| crystal | symmetry | system | functional | result | expt. |
|---|---|---|---|---|---|
| NaMg2Pd2Pt | P4/mmm, tetragonal | compare: mixture | LDA | calculated band gap in LDA 0.00 eV | - |
| AgAlO2 | Pna21 | - | r2SCAN | hole mass in the heaviest direction 6.729 mₑ; holes' distance to the next band at their edge 0.00 eV | - |
| palladium dioxide | Pa-3, cubic | - | r2SCAN | density 7.86 g/cm³; energy above competing phases 69 meV/atom; cohesive energy 3.64 eV/atom; states at Fermi level 0.43 per eV per atom | PdO2 (rutile, P42/mnm): density 7.44 g/cm³ (powder, pycnometric) |
| Hg8Sb3O4F15 | P-1, triclinic | - | r2SCAN with independent particles and HSE06's gap, at long wavelengths | long-wave birefringence by independent particles 0.277; long-wave refractive index by independent particles 1.88 | - |
| AlNbO3 | P-6m2, hexagonal | temperature: 300, grain: 20 | Boltzmann equation in r2SCAN | mean lattice thermal conductivity at 300 K by the Boltzmann equation in r2SCAN 45.12 W/(m K); lattice thermal conductivity in r2SCAN at 300 K in grains of 20 nm 12.4 W/(m K) | - |
| PrPd2Ag7(001) slab | P4/mmm, tetragonal | - | r2SCAN | surface energy 0.9 J/m² | - |
| Ba3CaTi4O12 | P4mm, tetragonal | - | r2SCAN | calculated least direct gap 2.16 eV | - |
| Pb2SnCl6 | P-62m, hexagonal | - | vdW-DF-cx | formation energy -1.2 eV per atom | - |
| TlCdAsTe3 | P3m1, trigonal | - | r2SCAN | formation energy -0.2 eV per atom | - |
| LaZnPO | P4/nmm, tetragonal | - | r2SCAN | density 5.75 g/cm³; energy above competing phases -111 meV/atom; cohesive energy 5.00 eV/atom | - |
| Sr2ZnN2 | I4/mmm, tetragonal | - | r2SCAN+rVV10 | shear modulus 39 GPa; Young's modulus 99 GPa | - |
| MoTcCH | P3m1, trigonal | - | r2SCAN | density 9.16 g/cm³; energy above competing phases 312 meV/atom; cohesive energy 5.29 eV/atom; states at Fermi level 0.50 per eV per atom | - |